Computed values

aluminum sulfide (Al2S3) (space group Cc) / GW (G0W0 from PBE) / computed energy gap: 4.31 eV; vs experiment: Al2S3 (α, P61): band gap 4.1 eV (300 K)
WMo2 (space group P-3m1), biaxially strained by -0.5% in the (0001) plane / r2SCAN meta-GGA / average DOS within approximately ±0.2 eV of the Fermi level: 0.498 states/eV per atom / average Fermi velocity: 8.088 10⁵ m/s / energy relative to the unstrained structure: 1.451 meV atom⁻¹ / avg. in-plane stress (+ = tension): -2.444 GPa